Calculated properties

Compound & Symmetry & Case & Method & Remark & Result \\
\hline
amorphous In-Ga-Zn-O (In:Ga:Zn = 4:1:1) & - & In atom (neighbours O at 2.13, 2.17, 2.21, 2.22, 2.23 and 2.25 Å; nearest metal Zn at 3.07 Å; 2.38 Å from the defect) at interstitial H (charge +1; as a hydroxyl; nearest metals In at 2.4 Å, In at 2.6 Å, In at 2.7 Å, Zn at 2.7 Å and In at 3.1 Å) & LAK ΔSCF on r²SCAN geometries & not checked against measurements; a learned potential made the glass; without the cell's charged background, about 0.2 eV higher per unit of positive charge & In 3d binding energy relative to the average for indium in the defect-free film 0.34 eV \\
Al₂Ru & #139 & relaxed using the r2SCAN functional & r²SCAN & its Fermi surface is small, so slight doping could change this greatly; it has a gap, or nearly one, in some functional, so may be no metal & ⟨v_F⟩ 2.82 ×10⁵ m/s \\
Os (osmium) & #194 & freestanding 0.71 nm thick membrane with (101̄0) surface orientation, made, 6-atomic-layer slab, Os-terminated on both sides with an unrelaxed first interlayer spacing of 0.79 Å & r²SCAN & magnetic here, unlike the bulk, perhaps spuriously; functionals differ widely on its moments & largest atomic moment, m_max 0.28 Bohr magnetons; minimum local magnetic moment (negative if antiparallel to the largest) -0.01 Bohr magnetons; net magnetic moment per 6-atom cell (sum of atomic moments) 0.60 Bohr magnetons \\
monoclinic (P21/c) ZrO2 with Ta on 12.5% of the cation sites and N on 6.25% of the anion sites & - & stress-free, one quasi-random Zr28Ta4O60N4 cell & r²SCAN+rVV10 & not checked against measurements & shortest cell edge in the pseudocubic setting 5.114 Å; intermediate pseudo-cubic cell parameter 5.195 Å; longest edge of the pseudocubic cell 5.297 Å \\